Simulation summary

Hf1 In1 Rh1 [P-62m] / DFT-r2SCAN / plasma frequency: 2.10 eV / Fermi-surface rms average of vF: 2.70 ×10⁵ m/s / λ × ρ0: 32.8 ×10⁻¹⁶ Ω m² / ωp,min: 1.80 eV / maximum Drude plasma frequency: 2.60 eV / best-axis ρλ: 21.4 ×10⁻¹⁶ Ω m²
C4H8N2O6U [C2/c] / r2SCAN+rVV10 shifted to the HSE06 gap / RI at 589 nm (along b): 1.72 / 589 nm refractive index along an indicatrix axis inclined at 50° to a: 1.80 / 589 nm refractive index for polarization 36° off the c-axis: 1.93